First-principles data

[r2SCAN] Gd0.625Sc0.375AlO3 (space group Pnma), random alloy: ΔHf = -3.55 eV atom⁻¹
[r2SCAN] EuZnSi (space group P63/mmc), (10-10) surface, ending in half a plane of Eu over ZnSi: site-projected magnetic moment of the outermost Eu atoms = 6.82 μB